Calculated properties

compound & space group & system & method & result & expt. \\
\hline
beta-Nb2C & - & - & DFT (r2SCAN) & lattice parameter a 5.431 Å; c-axis lattice parameter 4.949 Å & a = 5.417, c = 4.972 Å (hexagonal) \\
ScRh2CoC & P4/mmm & - & DFT (PBEsol) & lattice parameter a 4.059 Å; c-axis lattice parameter 3.755 Å & - \\
Fe3AlSi2 & P4/mmm & - & DFT (PBEsol) & lattice parameter a 2.758 Å; c-axis lattice parameter 8.323 Å & - \\
Sr2LaTaO6 & P21/c & - & DFT (r2SCAN) & lattice parameter a 5.887 Å; b lattice parameter 6.071 Å; c-axis lattice parameter 10.25 Å & - \\
LiTlSe2 & I-42d & Cd on the Tl site, substitution level 1/8 & DFT (r2SCAN) & lattice parameter a 5.966 Å; c-axis lattice parameter 12.18 Å; average distance from the dopant site to its 4 nearest neighbors 2.648 Å; change in cell volume per atom -0.767 % & - \\
CuAlF6 & R-3 & - & DFT (r2SCAN) & lattice parameter a 4.785 Å; c-axis lattice parameter 12.80 Å & - \\
V12SnGe3 & Pmmm & Al on the Ge site (site 2 of 2), substitution level 1/6 & DFT (r2SCAN) & lattice parameter a 4.764 Å; b lattice parameter 4.820 Å; c-axis lattice parameter 9.595 Å; average distance from the dopant site to its 12 nearest neighbors 2.690 Å; change in cell volume per atom 0.406 % & - \\
Pb2SSe & Pmmm & - & DFT (r2SCAN) & lattice parameter a 4.292 Å; b lattice parameter 6.084 Å; c-axis lattice parameter 12.89 Å & - \\
BaLaNO & R3m & Sr substituting for La, 1 in 7 & DFT (PBEsol) & lattice parameter a 3.774 Å; c-axis lattice parameter 18.79 Å; average distance from the dopant site to its 6 nearest neighbors 2.691 Å; change in cell volume per atom -0.337 % & - \\
Sr3IrN3 & P63/m & C on the N site, substitution level 1/12 & DFT (r2SCAN) & lattice parameter a 7.714 Å; c-axis lattice parameter 5.303 Å; average distance from the dopant site to its nearest neighbor 1.775 Å; change in cell volume per atom 1.052 % & - \\
Ag3PSe4 & Pmn21 & Ge on the P site, substitution level 1/4 & DFT (r2SCAN) & lattice parameter a 7.964 Å; b lattice parameter 7.374 Å; c-axis lattice parameter 6.677 Å; average distance from the dopant site to its 4 nearest neighbors 2.365 Å; change in cell volume per atom 0.534 % & - \\
AgNiS2 & P63/mmc & - & DFT (r2SCAN) & lattice parameter a 3.362 Å; c-axis lattice parameter 14.30 Å; volumetric mass density 5.473 g cm⁻³; mean distance to the closest neighbouring atom 2.305 Å; shortest interatomic distance 2.280 Å & - \\
Na2LiRhH6 & P-3m1 & Cd on the Na site, substitution level 1/6 & DFT (r2SCAN) & lattice parameter a 5.089 Å; c-axis lattice parameter 4.982 Å; change in cell volume per atom -3.065 % & - \\
cubic perovskite SrSiO3 & - & - & DFT (r2SCAN) & lattice parameter a 3.658 Å & - \\
Ba2Zn7Al & P-4m2 & Au on the Zn site (site 4 of 5), 7.14% Au substitution & DFT (r2SCAN) & lattice parameter a 4.463 Å; c-axis lattice parameter 11.11 Å; average distance from the dopant site to its 5 nearest neighbors 2.703 Å; change in cell volume per atom 0.166 % & - \\
Fe8Al & I4/mmm & Co substituting for Fe (next to 1 Al and 13 Fe), 1 in 24 & DFT (r2SCAN) & lattice parameter a 8.556 Å; c-axis lattice parameter 2.913 Å; average distance from the dopant site to its 14 nearest neighbors 2.643 Å; change in cell volume per atom -0.295 % & - \\
FeZn2 & I4/mmm & - & DFT (r2SCAN) & lattice parameter a 2.593 Å; c-axis lattice parameter 11.65 Å; volumetric mass density 7.905 g cm⁻³; mean distance to the closest neighbouring atom 2.593 Å; shortest interatomic distance 2.593 Å & - \\
PtTe2 & Pa-3 & - & DFT (r2SCAN) & lattice parameter a 6.652 Å & - \\
SrCaPb2Te4 & P2/m & - & hybrid DFT (HSE06) & lattice parameter a 8.006 Å; b lattice parameter 4.621 Å; c-axis lattice parameter 8.040 Å; volumetric mass density 6.228 g cm⁻³; mean distance to the closest neighbouring atom 3.257 Å; average distance from Pb to its 6 nearest neighbors 3.276 Å & - \\
A15 Nb3Pt & - & Al on the Pt site, substitution level 1/8 & DFT (r2SCAN) & lattice parameter a 5.172 Å; average distance from the dopant site to its 12 nearest neighbors 2.856 Å; change in cell volume per atom 0.024 % & - \\
Sb4Te3 & C2/m & - & r2SCAN+D3(BJ) & lattice parameter a 7.447 Å; b lattice parameter 4.302 Å; c-axis lattice parameter 28.14 Å & - \\
Zr2Cu2Si2AsP & P4mm & Pt on the Cu site, substitution level 1/8 & DFT (PBEsol) & lattice parameter a 3.607 Å; c-axis lattice parameter 9.470 Å; average distance from the dopant site to its 8 nearest neighbors 2.556 Å; change in cell volume per atom 0.889 % & - \\
GaAl2N2P & P3m1 & - & DFT (r2SCAN) & lattice parameter a 3.353 Å; c-axis lattice parameter 8.430 Å & - \\
Ti5TaSb2 & P-4m2 & - & DFT (r2SCAN) & lattice parameter a 5.197 Å; c-axis lattice parameter 5.242 Å & - \\